compound & case & method & remark & lattice thermal conductivity at 300 K with defect scattering from the mass difference only [W/(m·K)] \\
\hline
β-silicon carbide & B replacing C, [defect] = 1×10²⁰ cm⁻³, q = -1, ignoring scattering from mobile carriers & PBEsol (partly with r²SCAN force constants) + T-matrix and Boltzmann transport & the same calculation in r2SCAN missed its lab check on dopants that give free carriers; the change in the bonds probably reaches beyond the atoms calculated & 482 \\